First-principles data

compound	system	method	remark	A_iso(⁸⁹Y) [MHz]	axial component b of the ⁸⁹Y hyperfine tensor (where A∥ = a + 2b) [MHz]
cubic yttrium oxide	defect pair of F on the O site and Ca on the Y site, charge -1, spin 1/2, on the Y site with 6 O at a mean 2.28 Å, about C1 symmetry, nucleus: Y with 6 O at 2.24 to 2.38 Å, 3.82 Å from the atom with the most spin	HSE06 hybrid DFT	hardly checked against measurements for such a metal; the orbital term is left out, and may be large; the isotropic part lacks core polarization	-24.0	-2.76